Computed values

monoclinic HgGaAlSiAs4 (space group #7)
functional: HSE
calculated minimum vertical gap between the valence and conduction bands: 1.44 eV
calculated band gap including spin-orbit coupling: 1.34 eV
ρ: 5.54 g/cm^3
formation energy ΔEcp relative to the most competing phases: 19 meV atom⁻¹